Calculated properties

Compound	Space group	Case	Method	Remark	Magnetization M [μB/atom]
CeGaO3	Pnma, no. 62	-	HSE06	-	0.20
RhNi4	I4/mmm, no. 139	(110) slab, 5.4 Å slab	HSE12s	doubtful: the run may have ended in a false, metastable or unconverged electronic or spin state	1.09
Cr3Pt3Au2	Cmmm	-	HSE06	not the ground state	1.54
Fe4Pt3Pd2	C2/m, no. 12	-	vdW-DF-C09	-	1.53
Fe5Ni6Ge	-	film, in (001) orientation,, around 10 Å in thickness, indices relative to the ordered structure's axes, outermost Fe exchanged for Mn	HSE06	-	1.75
AuCu3-type Pu3Ga	-	(111) slab, 10.3 Å slab	LDA	not the ground state	3.93
Pu2Pd2In	P4/mbm	(100) surface, 7.4 Å film	PBEsol	not the ground state	2.27
Fe2Pt2Ni3	I4/mmm, no. 139	(101) slab, 7.8 Å slab	r²SCAN	-	1.30